Within r²SCAN+SOC, cesium rubidium sodium arsenide (Cs2RbNa3As2) (R-3m, rhombohedral) (remark: doubtful: the cell and its end members may not have kept one structure) is found to have a ΔH_mix relative to Cs3Na3As2 (R-3m) and Rb3Na3As2 (R-3m) of 16.93 meV per atom.